First-principles data

When MgB2GeN4 in I-42m (-1.2% uniaxial strain along [100]) is calculated with MACE-MPA-0 (machine-learned potential), the energy relative to the unstrained cell is 0.816 meV/atom and the uniaxial stress, positive in tension is -2.493 GPa.

When TiZr₂Mg in P4/mmm is calculated with PBEsol (remark: doubtful), the mean Fermi velocity is 2.798 10⁵ m/s.

When Ti2Pt2GeSi in R3m is calculated with r2SCAN, the calculated band gap is 1.08 eV.

We ran PBEsol on Sn₂La₄Ca₂AsN in I4/mmm (remark: without LO-TO splitting) and found that its highest zone-center phonon is 368 cm-1.

We ran PBEsol on GaO in Imm2 and found that its calculated smallest direct gap is 1.492 eV.

We ran LDA on TiTa₅CN₅ in P3m1 and found that its density of states within about 0.4 eV of the Fermi level is 0.424 states/eV per atom.

When SnAgCsCl₆ in P312 is calculated with HSE06, the volume is 35.4 Å³/atom.

We ran r²SCAN+D3(BJ)+SOC on HgBaSe₂ in Amm2 (uniaxial [100] strain of +1%) and found that its energy relative to the unstrained cell is 0.502 meV/atom and its uniaxial stress, positive in tension is 0.518 GPa.